When MoCl5 adsorbed on a full inhibitor layer of bis(dimethylamino)dimethylsilane (bound by SiMe2(NMe2)2 + H* → SiC4H12N* + C2H7N; 2.1 per nm²), less one molecule per cell, on amorphous SiO2 with 4.1 OH/nm² (in-plane cell area 1.45 nm², pressure of the gas 10 Pa) is calculated with transition-state theory on r2SCAN+rVV10 (remark: not checked against measurements; a better pose may have been missed; one patch of a glass that a learned potential made; the reference layer relaxed to a lower form; the slab has a lower form; with estimated vibrations), the log10 of the equilibrium fractional coverage by the intact molecule, ignoring reactions (400 °C) is -7.7.